{"compound": "half-Heusler MgCuSb", "system": "geometry optimized at the r²SCAN level", "method": "HSE06 + Boltzmann transport with a constant mean free path", "remark": "not checked against measurements", "three-axis-averaged transverse orbital Δρ/ρ(0) at Bℓ = 100 T nm (ℓ the mean free path) [%]": 2.8, "three-axis-averaged transverse orbital Δρ/ρ(0) at Bℓ = 1000 T nm (ℓ the mean free path) [%]": 110, "longitudinal orbital magnetoresistance Δρ/ρ at Bℓ = 100 T nm, averaged over three axes [%]": 1.7, "longitudinal orbital magnetoresistance Δρ/ρ at Bℓ = 1000 T nm, averaged over three axes [%]": 24}
{"compound": "YRe4Si2", "space_group": "#136", "system": "geometry optimized at the r²SCAN level", "method": "r²SCAN+SOC + Boltzmann transport with a constant mean free path", "remark": "not checked against measurements", "three-axis-averaged transverse orbital Δρ/ρ(0) at Bℓ = 100 T nm (ℓ the mean free path) [%]": 1.6, "three-axis-averaged transverse orbital Δρ/ρ(0) at Bℓ = 1000 T nm (ℓ the mean free path) [%]": 56, "longitudinal orbital magnetoresistance Δρ/ρ at Bℓ = 100 T nm, averaged over three axes [%]": 0.48, "longitudinal orbital magnetoresistance Δρ/ρ at Bℓ = 1000 T nm, averaged over three axes [%]": 15}
{"compound": "TiPtSi", "space_group": "#62", "system": "r2SCAN cell and atomic positions, with c > a > b", "method": "r²SCAN + Boltzmann transport with a constant mean free path", "remark": "not checked against measurements", "three-axis-averaged transverse orbital Δρ/ρ(0) at Bℓ = 100 T nm (ℓ the mean free path) [%]": 4.2, "three-axis-averaged transverse orbital Δρ/ρ(0) at Bℓ = 1000 T nm (ℓ the mean free path) [%]": 170, "longitudinal orbital magnetoresistance Δρ/ρ at Bℓ = 100 T nm, averaged over three axes [%]": 0.91, "longitudinal orbital magnetoresistance Δρ/ρ at Bℓ = 1000 T nm, averaged over three axes [%]": 18}
{"compound": "LaAuIn", "space_group": "#189", "system": "geometry optimized at the r²SCAN level", "method": "r²SCAN+SOC + Boltzmann transport with a constant mean free path", "remark": "not checked against measurements", "three-axis-averaged transverse orbital Δρ/ρ(0) at Bℓ = 100 T nm (ℓ the mean free path) [%]": 0.71, "three-axis-averaged transverse orbital Δρ/ρ(0) at Bℓ = 1000 T nm (ℓ the mean free path) [%]": 28, "longitudinal orbital magnetoresistance Δρ/ρ at Bℓ = 100 T nm, averaged over three axes [%]": 0.28, "longitudinal orbital magnetoresistance Δρ/ρ at Bℓ = 1000 T nm, averaged over three axes [%]": 9.1}
{"compound": "Zr5ZnSn3", "space_group": "#193", "system": "geometry optimized at the r²SCAN level", "method": "LAK + Boltzmann transport with a constant mean free path", "remark": "not checked against measurements", "three-axis-averaged transverse orbital Δρ/ρ(0) at Bℓ = 100 T nm (ℓ the mean free path) [%]": 3.2, "three-axis-averaged transverse orbital Δρ/ρ(0) at Bℓ = 1000 T nm (ℓ the mean free path) [%]": 73, "longitudinal orbital magnetoresistance Δρ/ρ at Bℓ = 100 T nm, averaged over three axes [%]": 1.8, "longitudinal orbital magnetoresistance Δρ/ρ at Bℓ = 1000 T nm, averaged over three axes [%]": 31}
{"compound": "Li2CdPb", "space_group": "#225", "system": "geometry optimized at the r²SCAN level", "method": "HSE06 + Boltzmann transport with a constant mean free path", "remark": "not checked against measurements", "three-axis-averaged transverse orbital Δρ/ρ(0) at Bℓ = 100 T nm (ℓ the mean free path) [%]": 1.3, "three-axis-averaged transverse orbital Δρ/ρ(0) at Bℓ = 1000 T nm (ℓ the mean free path) [%]": 40, "longitudinal orbital magnetoresistance Δρ/ρ at Bℓ = 100 T nm, averaged over three axes [%]": 0.95, "longitudinal orbital magnetoresistance Δρ/ρ at Bℓ = 1000 T nm, averaged over three axes [%]": 19}
{"compound": "Pd5InSe", "space_group": "#123", "system": "geometry optimized at the r²SCAN level", "method": "r²SCAN + Boltzmann transport with a constant mean free path", "remark": "not checked against measurements", "three-axis-averaged transverse orbital Δρ/ρ(0) at Bℓ = 100 T nm (ℓ the mean free path) [%]": 1.4, "three-axis-averaged transverse orbital Δρ/ρ(0) at Bℓ = 1000 T nm (ℓ the mean free path) [%]": 40, "longitudinal orbital magnetoresistance Δρ/ρ at Bℓ = 100 T nm, averaged over three axes [%]": 0.77, "longitudinal orbital magnetoresistance Δρ/ρ at Bℓ = 1000 T nm, averaged over three axes [%]": 17}
{"compound": "LaMgCu2", "space_group": "#194", "system": "geometry optimized at the r²SCAN level", "method": "LAK + Boltzmann transport with a constant mean free path", "remark": "not checked against measurements", "three-axis-averaged transverse orbital Δρ/ρ(0) at Bℓ = 100 T nm (ℓ the mean free path) [%]": 1.2, "three-axis-averaged transverse orbital Δρ/ρ(0) at Bℓ = 1000 T nm (ℓ the mean free path) [%]": 31, "longitudinal orbital magnetoresistance Δρ/ρ at Bℓ = 100 T nm, averaged over three axes [%]": 0.55, "longitudinal orbital magnetoresistance Δρ/ρ at Bℓ = 1000 T nm, averaged over three axes [%]": 13}
{"compound": "TaSn2", "space_group": "#70", "system": "relaxed using the r2SCAN functional, a the shortest axis and c the longest", "method": "r²SCAN+SOC + Boltzmann transport with a constant mean free path", "remark": "not checked against measurements", "three-axis-averaged transverse orbital Δρ/ρ(0) at Bℓ = 100 T nm (ℓ the mean free path) [%]": 3.4, "three-axis-averaged transverse orbital Δρ/ρ(0) at Bℓ = 1000 T nm (ℓ the mean free path) [%]": 85, "longitudinal orbital magnetoresistance Δρ/ρ at Bℓ = 100 T nm, averaged over three axes [%]": 1.6, "longitudinal orbital magnetoresistance Δρ/ρ at Bℓ = 1000 T nm, averaged over three axes [%]": 26}
{"compound": "YAuSi", "space_group": "#194", "system": "geometry optimized at the r²SCAN level", "method": "PBEsol + Boltzmann transport with a constant mean free path", "remark": "not checked against measurements", "three-axis-averaged transverse orbital Δρ/ρ(0) at Bℓ = 100 T nm (ℓ the mean free path) [%]": 1.0, "three-axis-averaged transverse orbital Δρ/ρ(0) at Bℓ = 1000 T nm (ℓ the mean free path) [%]": 36, "longitudinal orbital magnetoresistance Δρ/ρ at Bℓ = 100 T nm, averaged over three axes [%]": 0.33, "longitudinal orbital magnetoresistance Δρ/ρ at Bℓ = 1000 T nm, averaged over three axes [%]": 8.0}
{"compound": "PtIn", "space_group": "#12", "system": "r2SCAN-relaxed structure, b < c < a", "method": "HSE06 + Boltzmann transport with a constant mean free path", "remark": "not checked against measurements", "three-axis-averaged transverse orbital Δρ/ρ(0) at Bℓ = 100 T nm (ℓ the mean free path) [%]": 2.4, "three-axis-averaged transverse orbital Δρ/ρ(0) at Bℓ = 1000 T nm (ℓ the mean free path) [%]": 57, "longitudinal orbital magnetoresistance Δρ/ρ at Bℓ = 100 T nm, averaged over three axes [%]": 1.4, "longitudinal orbital magnetoresistance Δρ/ρ at Bℓ = 1000 T nm, averaged over three axes [%]": 29}
{"compound": "ZrPtGa", "space_group": "#189", "system": "geometry optimized at the r²SCAN level", "method": "LAK + Boltzmann transport with a constant mean free path", "remark": "not checked against measurements", "three-axis-averaged transverse orbital Δρ/ρ(0) at Bℓ = 100 T nm (ℓ the mean free path) [%]": 0.93, "three-axis-averaged transverse orbital Δρ/ρ(0) at Bℓ = 1000 T nm (ℓ the mean free path) [%]": 46, "longitudinal orbital magnetoresistance Δρ/ρ at Bℓ = 100 T nm, averaged over three axes [%]": 0.66, "longitudinal orbital magnetoresistance Δρ/ρ at Bℓ = 1000 T nm, averaged over three axes [%]": 26}
{"compound": "Hf5Rh2In4", "space_group": "Pbam", "system": "r2SCAN structure, axes c < a < b", "method": "r²SCAN + Boltzmann transport with a constant mean free path", "remark": "not checked against measurements", "three-axis-averaged transverse orbital Δρ/ρ(0) at Bℓ = 100 T nm (ℓ the mean free path) [%]": 5.0, "three-axis-averaged transverse orbital Δρ/ρ(0) at Bℓ = 1000 T nm (ℓ the mean free path) [%]": 120, "longitudinal orbital magnetoresistance Δρ/ρ at Bℓ = 100 T nm, averaged over three axes [%]": 1.7, "longitudinal orbital magnetoresistance Δρ/ρ at Bℓ = 1000 T nm, averaged over three axes [%]": 20}
{"compound": "La2Zn3Ge6", "space_group": "Cmcm", "system": "r2SCAN structure, axes c < a < b", "method": "PBEsol + Boltzmann transport with a constant mean free path", "remark": "not checked against measurements", "three-axis-averaged transverse orbital Δρ/ρ(0) at Bℓ = 100 T nm (ℓ the mean free path) [%]": 6.7, "three-axis-averaged transverse orbital Δρ/ρ(0) at Bℓ = 1000 T nm (ℓ the mean free path) [%]": 130, "longitudinal orbital magnetoresistance Δρ/ρ at Bℓ = 100 T nm, averaged over three axes [%]": 2.9, "longitudinal orbital magnetoresistance Δρ/ρ at Bℓ = 1000 T nm, averaged over three axes [%]": 30}
{"compound": "La2MgCu2", "space_group": "P4/mbm", "system": "r2SCAN structure", "method": "r²SCAN+SOC + Boltzmann transport with a constant mean free path", "remark": "not checked against measurements", "three-axis-averaged transverse orbital Δρ/ρ(0) at Bℓ = 100 T nm (ℓ the mean free path) [%]": 4.3, "three-axis-averaged transverse orbital Δρ/ρ(0) at Bℓ = 1000 T nm (ℓ the mean free path) [%]": 98, "longitudinal orbital magnetoresistance Δρ/ρ at Bℓ = 100 T nm, averaged over three axes [%]": 1.3, "longitudinal orbital magnetoresistance Δρ/ρ at Bℓ = 1000 T nm, averaged over three axes [%]": 22}
{"compound": "SrAg4Sb2", "space_group": "#166", "system": "geometry optimized at the r²SCAN level", "method": "HSE06 + Boltzmann transport with a constant mean free path", "remark": "not checked against measurements", "three-axis-averaged transverse orbital Δρ/ρ(0) at Bℓ = 100 T nm (ℓ the mean free path) [%]": 1.9, "three-axis-averaged transverse orbital Δρ/ρ(0) at Bℓ = 1000 T nm (ℓ the mean free path) [%]": 78, "longitudinal orbital magnetoresistance Δρ/ρ at Bℓ = 100 T nm, averaged over three axes [%]": 0.66, "longitudinal orbital magnetoresistance Δρ/ρ at Bℓ = 1000 T nm, averaged over three axes [%]": 19}